Simulation summary

We ran rev-vdW-DF2 on the band of the antisymmetric stretch of H bonded to two Si (one mode per cell) at the reacting site after the step Si2H6(g) → Si2H5* + H* (at the two atoms of one dimer (bare Si and bare Ge)) on pristine Si(001)(2×1) (lateral cell size 2.4 nm²) (remark: the product may have lower forms) and found that its harmonic wavenumber is 1734 cm-1.
We ran r2SCAN meta-GGA on the (F(O) + Hf(Si)) complex in α-quartz SiO2 in #154 (charge +1, C1 symmetry, local vibrational mode: the only one found about its light atoms, mainly a stretch of Si-F, in a phonon gap) (remark: its lab check passed, but had no case like this; further local modes may be missing) and found that its harmonic wavenumber is 933 cm-1 and its harmonic wavenumber (³⁰Si in place of ²⁸Si at a Si 1.58 Å from the defect's F) is 919 cm-1.